Computed values

## N at the coincidence interface of Ir(111) with N-terminated WC-type TaN(0001), area per solute 1.02 nm², supercell with 16:13 surface cells, rotation angle 13.9°, in-plane strains in TaN of 2.7% and 2.7%
DFT (r2SCAN) results
remark: not checked against measurements; an idealized interface, with no sites tried inside the TaN; the fracture surfaces are metastable
E<sub>seg</sub>^FS, interstitial solute from bulk Ir to the Ir fracture surface (negative = bound): -3.83 eV

## C at the Σ5 (001) twist grain boundary in fcc Ir, one solute atom per 0.74 nm²
DFT (r2SCAN) results
remark: not checked against measurements
E(solute at its most stable site on either fracture surface) − E(solute on an interstitial site in bulk Ir): -3.02 eV

## C at the coincidence interface of Ir(111) with Ti(0001), one solute atom per 1.02 nm², matched at 16:13 surface cells, rotated by 13.9°, Ti strained by 2.7% and 2.7%
DFT (r2SCAN) results
remark: not checked against measurements; an idealized interface, with no sites tried inside the Ti; the interface's composition is only metastable; a lower structure may exist; the conductor would break within itself first
E<sub>seg</sub>^FS, interstitial solute from bulk Ir to the Ir fracture surface (negative = bound): -2.40 eV

## hydrogen at the coherent interface between Ir(111) and Ru(0001), 0.77 nm² of interface per solute atom, supercell with 1:1 surface cells, rotation angle 0°, in-plane strains in Ru of 0.5% and 0.5%
DFT (r2SCAN) results
remark: not checked against measurements; an idealized interface, with no sites tried inside the Ru; the conductor would break within itself first
free-surface segregation energy from an interstitial site in bulk Ir (negative if bound) (solute on the Ru fracture surface): -1.74 eV

## C at the coincidence-lattice interface between Ir(111) and Si-terminated 3C-SiC(111), area per solute 0.77 nm², supercell with 4:3 surface cells, rotation angle 30°, in-plane strains in SiC of 1.9% and 1.9%
DFT (r2SCAN) results
remark: not checked against measurements; an idealized interface, with no sites tried inside the SiC; the conductor would break within itself first
E<sub>seg</sub>^FS, interstitial solute from bulk Ir to the Ir fracture surface (negative = bound): -2.40 eV

## N at the coincidence interface of Ir(111) with N-terminated wurtzite AlN(000-1), area per solute 0.77 nm², supercell with 4:3 surface cells, rotation angle 30°, in-plane strains in AlN of 1% and 1%
DFT (r2SCAN) results
remark: not checked against measurements; an idealized interface, with no sites tried inside the AlN; includes a transfer of charge that parted faces wouldn't have
E<sub>seg</sub>^FS, interstitial solute from bulk Ir to the AlN fracture surface (negative = bound): -2.74 eV

## C at the coincidence interface of Ir(111) with β-Si3N4(0001), one solute atom per 1.60 nm², matched at 25:3 surface cells, rotated by 30°, Si3N4 strained by 3.2% and 3.2%
DFT (r2SCAN) results
remark: not checked against measurements; an idealized interface, with no sites tried inside the Si3N4; includes a transfer of charge that parted faces wouldn't have
E<sub>seg</sub>^FS, interstitial solute from bulk Ir to the Si<sub>3</sub>N<sub>4</sub> fracture surface (negative = bound): -1.35 eV